formula  symmetry  case  functional  remark  result
BaZnGa  P4/nmm  -  MACE-MPA-0 (machine-learned potential)  -  K0 20 GPa
Sb2SSeTe  #11  +3% (010) biaxial strain, out-of-plane dimension fixed  HLE16  -  computed band gap 1.0 eV
NiAlGe  F-43m  -  HSE06  -  computed band gap 0.0 eV
Pd3TeSe5  #146  -  PBEsol  -  lowest zone-center optical phonon frequency (negative if imaginary) 94.07 cm-1
InGaBi2  I-42d  -  LDA  -  lowest zone-center optical phonon frequency (negative if imaginary) 27.31 cm-1
Pd2AuZn3  #123  +1% biaxial strain parallel to (001)  HSE06  without LO-TO splitting  highest-frequency Γ mode without LO–TO splitting 192 cm-1
Zr2PdAu3  #99  -  HSE06  -  formation enthalpy -0.8 eV/atom
MgCd3SeTe3  #156  -1.5% [11-20] uniaxial strain  r2SCAN  -  lowest zone-center optical phonon frequency (negative if imaginary) 24.30 cm-1